Simulation summary

With r²SCAN, we obtain for CaBi2Ta2O9 (space group Cmc21) a √⟨u²⟩ per Cartesian component for Ca at 0 K of 0.047 Å, a √⟨u²⟩ per Cartesian component for Bi at 0 K of 0.033 Å, a √⟨u²⟩ per Cartesian component for Ta at 0 K of 0.027 Å and a √⟨u²⟩ per Cartesian component for O at 0 K of 0.058 Å. Calculations on Ru₄ThP₁₂ (space group No. 204) with r²SCAN yield a √⟨u²⟩ per Cartesian component for Th at 0 K of 0.033 Å, a √⟨u²⟩ per Cartesian component for Ru at 0 K of 0.029 Å and a √⟨u²⟩ per Cartesian component for P at 0 K of 0.042 Å. Calculations on Cs2PtI6 (space group Fm-3m) with r2SCAN+rVV10 yield a √⟨u²⟩ per Cartesian component for Cs at 0 K of 0.052 Å, a √⟨u²⟩ per Cartesian component for Pt at 0 K of 0.034 Å and a √⟨u²⟩ per Cartesian component for I at 0 K of 0.048 Å. With r2SCAN+rVV10, we obtain for ThCu₂Ba₂Se₅ (space group No. 12) a √⟨u²⟩ per Cartesian component for Ba at 0 K of 0.041 Å, a √⟨u²⟩ per Cartesian component for Cu at 0 K of 0.052 Å, a √⟨u²⟩ per Cartesian component for Th at 0 K of 0.031 Å and a √⟨u²⟩ per Cartesian component for Se at 0 K of 0.043 Å. With r²SCAN, we obtain for Nd₄Na₅Si₄O₁₆F (space group No. 82) a √⟨u²⟩ per Cartesian component for Na at 0 K of 0.074 Å, a √⟨u²⟩ per Cartesian component for Nd at 0 K of 0.032 Å, a √⟨u²⟩ per Cartesian component for Si at 0 K of 0.041 Å, a √⟨u²⟩ per Cartesian component for O at 0 K of 0.060 Å and a √⟨u²⟩ per Cartesian component for F at 0 K of 0.067 Å. Calculations on CoMg₆O₈ (space group No. 225) with r2SCAN+U yield a √⟨u²⟩ per Cartesian component for Mg at 0 K of 0.047 Å, a √⟨u²⟩ per Cartesian component for Co at 0 K of 0.032 Å and a √⟨u²⟩ per Cartesian component for O at 0 K of 0.050 Å. With r2SCAN+rVV10, we obtain for Au₆Cs₄S₅ (space group No. 157) a √⟨u²⟩ per Cartesian component for Cs at 0 K of 0.052 Å, a √⟨u²⟩ per Cartesian component for Au at 0 K of 0.043 Å and a √⟨u²⟩ per Cartesian component for S at 0 K of 0.060 Å. Calculations on IrSe₂F (space group No. 12) with r²SCAN yield a √⟨u²⟩ per Cartesian component for Ir at 0 K of 0.028 Å, a √⟨u²⟩ per Cartesian component for Se at 0 K of 0.038 Å and a √⟨u²⟩ per Cartesian component for F at 0 K of 0.062 Å. With r²SCAN, we obtain for barytocalcite barium calcium carbonate a √⟨u²⟩ per Cartesian component for Ba at 0 K of 0.039 Å, a √⟨u²⟩ per Cartesian component for Ca at 0 K of 0.047 Å, a √⟨u²⟩ per Cartesian component for C at 0 K of 0.054 Å and a √⟨u²⟩ per Cartesian component for O at 0 K of 0.067 Å. Calculations on grandidierite MgAl₃SiO₉B with r²SCAN yield a √⟨u²⟩ per Cartesian component for Mg at 0 K of 0.048 Å, a √⟨u²⟩ per Cartesian component for Al at 0 K of 0.042 Å, a √⟨u²⟩ per Cartesian component for Si at 0 K of 0.039 Å, a √⟨u²⟩ per Cartesian component for B at 0 K of 0.050 Å and a √⟨u²⟩ per Cartesian component for O at 0 K of 0.052 Å. With r²SCAN, we obtain for half-Heusler NiMnSb a √⟨u²⟩ per Cartesian component for Mn at 0 K of 0.044 Å, a √⟨u²⟩ per Cartesian component for Ni at 0 K of 0.041 Å and a √⟨u²⟩ per Cartesian component for Sb at 0 K of 0.034 Å. With r2SCAN+U, we obtain for Ba3Zr2MoO9 (space group C2/m) a √⟨u²⟩ per Cartesian component for Ba at 0 K of 0.037 Å, a √⟨u²⟩ per Cartesian component for Zr at 0 K of 0.031 Å, a √⟨u²⟩ per Cartesian component for Mo at 0 K of 0.030 Å and a √⟨u²⟩ per Cartesian component for O at 0 K of 0.061 Å. Calculations on manganese niobate (space group No. 60) with r2SCAN+U yield a √⟨u²⟩ per Cartesian component for Mn at 0 K of 0.044 Å, a √⟨u²⟩ per Cartesian component for Nb at 0 K of 0.033 Å and a √⟨u²⟩ per Cartesian component for O at 0 K of 0.056 Å. Calculations on Sr4SnS5 (space group I4) with r2SCAN+rVV10 yield a √⟨u²⟩ per Cartesian component for Sr at 0 K of 0.043 Å, a √⟨u²⟩ per Cartesian component for Sn at 0 K of 0.046 Å and a √⟨u²⟩ per Cartesian component for S at 0 K of 0.055 Å. With r2SCAN+U, we obtain for VMgSrF₆ (space group No. 163) a √⟨u²⟩ per Cartesian component for Sr at 0 K of 0.042 Å, a √⟨u²⟩ per Cartesian component for Mg at 0 K of 0.052 Å, a √⟨u²⟩ per Cartesian component for V at 0 K of 0.044 Å and a √⟨u²⟩ per Cartesian component for F at 0 K of 0.066 Å. With r²SCAN, we obtain for IrMg₂BiO₈ (space group No. 65) a √⟨u²⟩ per Cartesian component for Bi at 0 K of 0.029 Å, a √⟨u²⟩ per Cartesian component for Mg at 0 K of 0.051 Å, a √⟨u²⟩ per Cartesian component for Ir at 0 K of 0.026 Å and a √⟨u²⟩ per Cartesian component for O at 0 K of 0.056 Å. With r²SCAN, we obtain for SnO₄Se (space group No. 46) a √⟨u²⟩ per Cartesian component for Sn at 0 K of 0.032 Å, a √⟨u²⟩ per Cartesian component for Se at 0 K of 0.039 Å and a √⟨u²⟩ per Cartesian component for O at 0 K of 0.065 Å. Calculations on Sr₆YAlB₆O₁₈ (space group No. 148) with r²SCAN yield a √⟨u²⟩ per Cartesian component for Sr at 0 K of 0.040 Å, a √⟨u²⟩ per Cartesian component for Y at 0 K of 0.036 Å, a √⟨u²⟩ per Cartesian component for Al at 0 K of 0.044 Å, a √⟨u²⟩ per Cartesian component for B at 0 K of 0.052 Å and a √⟨u²⟩ per Cartesian component for O at 0 K of 0.058 Å. Calculations on Ba6Mg7H26 (space group Immm) with r²SCAN yield a √⟨u²⟩ per Cartesian component for Ba at 0 K of 0.040 Å, a √⟨u²⟩ per Cartesian component for Mg at 0 K of 0.059 Å and a √⟨u²⟩ per Cartesian component for H at 0 K of 0.147 Å. With r²SCAN, we obtain for SnFe₃Ge (space group No. 166) a √⟨u²⟩ per Cartesian component for Fe at 0 K of 0.042 Å, a √⟨u²⟩ per Cartesian component for Sn at 0 K of 0.036 Å and a √⟨u²⟩ per Cartesian component for Ge at 0 K of 0.041 Å. With r²SCAN, we obtain for NaMgF3 (space group Pnma) a √⟨u²⟩ per Cartesian component for Na at 0 K of 0.067 Å, a √⟨u²⟩ per Cartesian component for Mg at 0 K of 0.049 Å and a √⟨u²⟩ per Cartesian component for F at 0 K of 0.063 Å. Calculations on Ca₂BrClF₂ (space group No. 99) with r2SCAN+rVV10 yield a √⟨u²⟩ per Cartesian component for Ca at 0 K of 0.051 Å, a √⟨u²⟩ per Cartesian component for Br at 0 K of 0.046 Å, a √⟨u²⟩ per Cartesian component for Cl at 0 K of 0.057 Å and a √⟨u²⟩ per Cartesian component for F at 0 K of 0.060 Å. Calculations on D022 TaNi3 (space group I4/mmm) with r²SCAN yield a √⟨u²⟩ per Cartesian component for Ta at 0 K of 0.027 Å and a √⟨u²⟩ per Cartesian component for Ni at 0 K of 0.039 Å. Calculations on NiLiRb₅Si₂O₈ (space group No. 15) with r2SCAN+U yield a √⟨u²⟩ per Cartesian component for Rb at 0 K of 0.054 Å, a √⟨u²⟩ per Cartesian component for Li at 0 K of 0.080 Å, a √⟨u²⟩ per Cartesian component for Ni at 0 K of 0.044 Å, a √⟨u²⟩ per Cartesian component for Si at 0 K of 0.046 Å and a √⟨u²⟩ per Cartesian component for O at 0 K of 0.064 Å.